Simulation summary

Task: estimate the LDA + Kubo-Greenwood on PBEsol geometries result for Ge randomly substituted for Ta in cubic Ta (tantalum metal) (space group #229) (c = 3.0/100 per lattice site, no phonons, direction-averaged).
Answer: residual resistivity ρ_0 17.0 uOhm cm and residual resistivity per unit defect concentration 5.7 μΩ cm per % of sites

Task: estimate the r²SCAN+rVV10 result for the reaction Si-CH3 + HBr → Si-Br + CH4 of one molecule with one Si-CH3 bond in Si₂₂C₂₂O₃₃H₆₆ supercell representing low-k OSG (SiCOH) with one terminal methyl per Si (bond with min. E_TS among those tested) (remark: barely checked against measurements; the glass is a bond-switching model; probably about 0.2 eV too low, to judge by coupled cluster on molecules).
Answer: activation energy relative to the molecule's lowest-energy state next to the bond 1.31 eV

Q: What does optB86b-vdW on r²SCAN geometries give for sodium diffusing by the vacancy mechanism in trigonal Nb₂N (diniobium nitride) (space group #162) (substitutional on the Nb site, paired with V_Nb) (remark: not checked against measurements; activation energies built on it missed their lab check)?
A: The E_m in the (001) plane is 3.58 eV, the upper bound on the 3D migration barrier is 3.84 eV and the energy of the highest solute–vacancy exchange transition state above the lowest-energy solute–vacancy pair is 1.43 eV.

Q: What does rev-vdW-DF2 give for the reaction SiHCl3* → SiHCl2* + Cl* on Si-terminated PtSi(011) (axes b < a < c) precovered with 3.8 CH3 per nm² (1.58 nm² cell) (remark: the saddle is mainly another motion than the bond's breaking)?
A: The d(Cl–Si) at the transition state for the bond being cleaved is 2.20 Å, the ν‡ (magnitude of the imaginary frequency, fixed slab) is 48 cm⁻¹, the net Bader charge of the adsorbate at the transition state is -0.42 e and the zero-point vibrational energy correction to the forward reaction barrier is -0.02 eV.

Q: What does rev-vdW-DF2 give for COOH adsorbed on Ir(211) precovered with 1.8 CH2CHCH2 per nm² (1.09 nm² cell)?
A: The minimum bond length from adsorbed-species oxygen to surface iridium is 2.12 Å, the minimum bond length from adsorbed-species carbon to surface iridium is 1.98 Å, the longest O-C bond length in the adsorbate is 1.35 Å and the internal O-H bond length of the adsorbate is 0.98 Å.

Q: What does rev-vdW-DF2 give for an ordered monolayer of the thiol C12H10S (R-SH → RS* + H*, R = biphenyl-4-yl, H* on a surface anion) on clean wurtzite ZnO(101̄0) (coverage 2.98 molecules nm⁻², 1 per surface cell) (remark: this kind of calculation missed its lab check; such tilts were far too large)?
A: The chain tilt θ_t away from the perpendicular to the surface is 50 °.

Task: estimate the harmonic transition-state theory on r²SCAN+rVV10//rev-vdW-DF2 result for the reaction Ni(Me-amd)2* + H* → Ni(Me-amd)* + HMe-amd* on Al/Ni-terminated NiAl(110) precovered with 11.0 H per nm² (1.64 nm² cell, HMe-amd: N,N'-dimethylacetamidine, Me-amd: N,N'-dimethylacetamidinate) (remark: the same calculation in rev-vdW-DF2 missed its lab check on clean surfaces' barriers; the barrier may be far too high, as the path may not begin at the reactant's lowest pose; the surface itself rearranges; the layer rearranges into a higher form than its reference, and a lower one may exist; the path's real top is probably higher; the barrier may be too low, as DFT didn't follow the whole path; a lower path may have been missed; only an estimate, as no saddle converged; may be too fast, as any rise to the separated fragments isn't counted).
Answer: base-10 logarithm of the per-site forward rate constant in s⁻¹ at 200 °C and unit coverages -17.6, base-10 logarithm of the per-site forward rate constant in s⁻¹ at 300 °C and unit coverages -12.1 and base-10 logarithm of the per-site forward rate constant in s⁻¹ at 400 °C and unit coverages -8.3

Task: estimate the HSE06 on r²SCAN geometries result for a Zn atom (bonded to 4 O; 3.50 Å from the defect) at an O vacancy (charge 0; the missing O was bonded to 3 In; nearest metals In at 1.9 Å, In at 1.9 Å, In at 2.3 Å, Zn at 3.5 Å and Zn at 3.5 Å) in amorphous InGaZnO_x (In/Ga/Zn molar ratio 3/1/2) (remark: such values missed their lab check; a learned potential made the glass; the sign means little, as η is near 1).
Answer: ⁶⁷Zn C_Q 21.4 MHz

Q: What does r²SCAN on r²SCAN+rVV10 geometries give for Tc-doped 2H-MoTe₂ (P63/mmc) with 4.17% of Mo sites substituted (5.4×10²⁰ cm⁻³) (bulk layered, fixed cell of the undoped crystal (r2SCAN+rVV10), periodic neutral dopants, C2v site, SOC excluded) (remark: not checked against measurements; another form is close in energy, and other methods may prefer it)?
A: The supercell magnetic moment per dopant atom is 1 Bohr magnetons, the Tc magnetic moment is 0.53 Bohr magnetons and the magnetic moment on the atoms neighboring Tc is 0.01 Bohr magnetons.

Q: What does optB88-vdW//rev-vdW-DF2 give for the transformation of surface-bound Hf(NH₂)F₄ into surface-bound Hf(HF)(NH)F₃ on the hafnium/nitrogen-terminated (100) face of HfN (remark: the same calculation in rev-vdW-DF2 missed its lab check)?
A: The activation energy (E_a) relative to the adsorbed reactant state is 2.50 eV.

Q: What does r²SCAN+rVV10 give for the reaction O-H* + SnMe(NMe2)3 → O-Sn(NMe2)3* + CH4 (first ligand exchange) on α-cristobalite SiO₂(101) surface with 4.9 single silanol groups/nm² (computational cell spanning 1.63 nm^2)?
A: The E_HOMO − E_vac of the slab after the reaction step with any gaseous product removed is -5.05 eV, the slab LUMO energy relative to vacuum after the reaction step (any gaseous product removed) is -1.56 eV and the μ_after − μ_before for the surface in this step (per cell, outward component, without any gaseous product) is 0.99 e Å.

Task: estimate the ωB97M-V/SMD//B3LYP-D4 result for the second intermediate in the aqueous cleavage of the Si-N bond of Si(NH2)2(OH)-NHSiH3 (a cluster model of silicon nitride) by HF with acetic acid (3 further explicit waters, etchant at 1 mol/L, its parts already together, associative path; at this point: adduct).
Answer: Wiberg bond index (WBI) for the new Si-F bond 0.47

Task: estimate the DD-PBE0 on HSE06 geometries result for a copper atom occupying a germanium lattice site in rutile germania (charge -2, spin 1/2, about C2h symmetry, nucleus: Cu with 6 O at 1.95 to 2.05 Å, part of the defect and with the most spin) (remark: transition-metal guests' couplings missed their lab check; much of the isotropic part may be the PAW potential's error; the orbital term is left out, and may be large).
Answer: A_iso(⁶³Cu) -243 MHz

Q: What does LAK on r²SCAN geometries give for a Zn atom (bonded to 4 O; 2.90 Å from the defect) at interstitial H (charge +1; as a hydroxyl; nearest metals Zn at 2.3 Å, Zn at 2.4 Å, In at 2.5 Å, In at 2.7 Å and Zn at 2.9 Å) in In-Zn-O in the amorphous phase (In:Zn at. ratio 1:5) (remark: such values missed their lab check; a learned potential made the glass)?
A: The ⁶⁷Zn C_Q is -20.6 MHz.

Task: estimate the LAK on r²SCAN geometries result for an O atom (bonded to 1 In, 1 Ga and 1 Zn; 3.52 Å from the defect) at an O vacancy (charge +2; the missing O was bonded to 4 Zn; nearest metals Zn at 2.2 Å, Zn at 2.5 Å, Zn at 2.6 Å, Ga at 3.3 Å and Ga at 3.6 Å) in amorphous InGaZnO_x (In/Ga/Zn molar ratio 1/1/2) (remark: such values missed their lab check; a learned potential made the glass).
Answer: C_Q (e²qQ/h) of ¹⁷O 3.66 MHz

Task: estimate the r²SCAN+rVV10 result for an I atom (in I3Ti; bonded to Ti, and to Zr of the surface) of reacted TiI4 (split into I3Ti (on O and Zr) and I (on Zr)) on bare monoclinic ZrO2(-111) (coverage 0.75 per nm²) (remark: other products may be lower).
Answer: I-Ti bond distance 2.76 Å, I–Zr bond length to the surface 3.10 Å and height above the topmost non-hydrogen atom of the adsorbate-free surface 1.7 Å

Task: estimate the LAK on r²SCAN geometries result for an O atom (bonded to 3 Ga; 1.81 Å from the defect) at an O vacancy (charge 0; the missing O was bonded to 3 Ga; nearest metals Ga at 1.5 Å, Ga at 1.5 Å, Ga at 2.0 Å, Ga at 3.2 Å and Zn at 3.3 Å) in amorphous Ga-Zn oxide (Ga:Zn = 5:1) (remark: such values missed their lab check; a learned potential made the glass).
Answer: C_Q (e²qQ/h) of ¹⁷O -5.17 MHz

Task: estimate the r²SCAN+rVV10 result for the band of the C-C stretch of CH bonded to two C and Ru (mixed with the bend of CH bonded to two C and Ru; 2 modes per cell) at the reacting site after the step N-H* + Ru(EtCp)(dmpd) → N-Ru(EtCp)* + Hdmpd (dmpd = 2,4-dimethylpentadienyl) on (0001) face of beta-Si₃N₄ carrying 6.0 NH₂ sites and 6.0 NH sites per nm² (slab model with a cell area of 1.5 nm²) (remark: not checked against measurements; the product may have lower forms).
Answer: IR band intensity per simulation cell (electric field along the surface normal) 0.3 km/mol

Task: estimate the DLPNO-CCSD(T)/CBS//B3LYP-D4 plus ωB97M-V/SMD solvation result for the aqueous cleavage of the Si-O bond of SiH2(SiH3)-OH (a cluster model of silicon) by acid hydrolysis with H3O⁺ (3 further explicit waters, etchant at 1 mol/L, associative path) (remark: this method missed its lab check; probably too high, as the hydronium must stay beside the bond).
Answer: ΔG‡ at 25 °C (maximum rise in G from the reactants or any prior minimum) 52.6 kJ mol⁻¹ and per-bond log10 TST rate (rate in s⁻¹) for 1 M etchant at T = 25 °C 3.6

Q: What does LDA give for a parallel bilayer of H-WTe2 on SnS2 sliding from AbC AbA to AbC BcB stacking (stacking notation starts at the bottom, capitals mark anions, common in-plane lattice imposed on the layers) (remark: not checked against measurements; rough, as the gap is nearly or fully closed; the LDA lacks long-range dispersion)?
A: The interlayer binding energy (in AbC BcB stacking) is 14.07 meV/Å².

Task: estimate the r2SCAN result for europium-doped ZrO₂ in the polar Pca2_1 phase, Eu on 12.5% of cation sites with compensating V_O on 3.12% of O sites (fully relaxed, one Zr₂₈Eu₄O₆₂ special quasirandom structure (SQS), single-domain, x_1 along the long axis and x_3 along P, with P referenced to fluorite) (remark: not checked against measurements; a more distorted form of the stress-free polar phase is lower).
Answer: elastic stiffness C44 68 GPa, elastic stiffness C55 62 GPa and elastic stiffness C66 93 GPa

Task: estimate the DD-r²SCAN result for the vacancy–carbon complex (Vac(O)–C(O)) in β-gallium(III) oxide (on O bonded to 4 Ga at 2.01 Å on average and O bonded to 3 Ga at 1.87 Å on average, magnetization 1 μB per cell at charge +3 and 0 μB per cell at charge +2) (remark: one charge is never the lowest (negative U); the pair isn't bound at some charges).
Answer: total mass-weighted distortion ΔQ (+3/+2) 2.55 amu^½ Å and maximum atomic displacement between charge states +3 and +2 0.16 Å

Q: What does r²SCAN+rVV10 give for a wurtzite Ga₀.₆₇Sc₀.₃₃N(0001) film sandwiched between N-terminated HfN(111) electrodes under short-circuit conditions (8 cation monolayers, zigzag-chain minority-cation order, rs-HfN epitaxially strained to the film, abrupt interfaces, single-domain state, values for the interface that P points toward) (remark: not checked against measurements; an electrode reconstructed)?
A: The surface density of contacts between the film's Ga and the electrode's Hf is 21.1 per nm², the closest Ga(film)···Hf(electrode) contact is 3.47 Å, the average Ga(film)–Hf(electrode) contact distance is 3.48 Å, the surface density of contacts between the film's Sc and the electrode's Hf is 10.6 per nm², the closest Sc(film)···Hf(electrode) contact is 3.59 Å and the average Sc(film)–Hf(electrode) contact distance is 3.59 Å.

Q: What does r2SCAN give for zirconium diffusing by the vacancy mechanism in hexagonal Pd₂Si (palladium silicide) (space group #189) (Pd-site species + V_Pd pair, chemical-potential range cut off by elemental precipitation or spontaneous vacancies, stability against other compounds not imposed) (remark: this method missed its lab check; the whole cell distorts, so it may depend on the cell's size; diffusion in real samples may be far faster)?
A: The E_a for diffusion, equilibrium c_v, Pd-rich is 2.84 eV and the E_a for diffusion, equilibrium c_v, Si-rich is 1.80 eV.

Q: What does PBEsol give for the band of the scissor of CH2 bonded to C and three Mo (one mode per cell) at the reacting site after the step ZnEt2 → ZnEt* + Et* on bare Mo(110) (1.1 nm² cell) (remark: such values missed their lab check in r2SCAN+rVV10; the product may have lower forms)?
A: The vibrational frequency in the harmonic approximation is 1250 cm⁻¹.

Task: estimate the r²SCAN+rVV10 result for an O vacancy near the interface of Si4O5N2 on Si(001) (0.3 Å into the amorphous Si4O5N2 from interface 1, total charge 0, reaction: Si-Si + H2S → Si-SH + H-Si) (remark: one path at one site in one model; not checked against measurements).
Answer: forward reaction barrier 2.16 eV, back-reaction barrier, E_b,rev 2.19 eV and reaction energy (negative = exothermic) -0.03 eV

Task: estimate the rev-vdW-DF2 result for SiCl3 adsorbed on Si/Ti-terminated Ti5Si3(0001) (remark: the program warned about an electronic state).
Answer: net adsorbate charge (Bader partitioning of the electron density) -0.93 e, adsorption-induced work function change at a coverage of one adsorbate per 1.44 nm² 0.06 eV and ω_max of the adsorbate (harmonic) 440 cm⁻¹

Q: What does HISS give for an N vacancy with added H near the interface of pseudomorphic Al0.25Ga0.75N on GaN(0001) (1.6 Å into the Al0.25Ga0.75N from interface 2, the N face, (000-1), of GaN against Al0.25Ga0.75N) (remark: one site in one model; the passivant doesn't stay bonded at the defect; the same calculation in HSE06 missed its lab check)?
A: The E_t − E_v (+2/0), GaN is 2.70 eV.

Q: What does LDA give for perovskite-phase SrTiO₃ with Ba occupying 1 of the Sr sites and Zr occupying 1 of the Ti sites in 8 formula units (one quasi-random cell, stress-free, space group R3, pseudocubic axes a ≤ b ≤ c, single domain at 0 K and fixed strain) (remark: the same calculation in r2SCAN+rVV10 missed its lab check; the cell is polar, so this may be a frozen ferroelectric's response; omits the quantum motion that keeps real SrTiO3 non-polar)?
A: The static relative permittivity ε_r (lowest principal value) is 82.3, the second-largest principal static dielectric constant is 114 and the maximum static dielectric eigenvalue ε_max is 114.

Task: estimate the r2SCAN result for N on O's site next to Zn on Ga's site in InGaZnO4 (space group P2/m) (with its cations ordered, on the O site with 1 Ga + 3 In neighbours at a mean 2.15 Å, net spin 1 μB at charge +3 and 2 μB at charge +2, in a metastable form at charge +2) (remark: it has rearranged away from the named sites; an unsure charge correction; from an extrapolated curve; such barriers missed their lab check, and real ones can be far lower).
Answer: E_b,n (classical, CC diagram, q = +3 before capture) 0.18 eV, nonradiative electron capture barrier in the Marcus approximation, charge state +3 before capture 0.19 eV and Marcus activation energy for hole capture by the defect in charge state +2 0.26 eV

Q: What does RPBE on rescaled r²SCAN geometries give for the substitutional-interstitial Mo-N pair (Mo on the Ru site) in hexagonal Ru (ruthenium metal) (space group #194) (96-site supercell, pair separation 3.63 Å, 2 common host neighbors, N coordinated by 6 Ru) (remark: not checked against measurements; may not be converged with the k-mesh)?
A: The pair binding energy (positive when binding is favorable) is 0.027 eV.

Task: estimate the rev-vdW-DF2 result for the cyclo[C(CH₃)(SiCl₂)CHCHCHCH]* → cyclo[C(CH₃)(SiCl)CHCHCHCH]* + Cl* step on ZrSi₂(021) (Si termination, axes c < a < b) (remark: this method missed its lab check).
Answer: activation energy (E_a) relative to the adsorbed reactant state 0.30 eV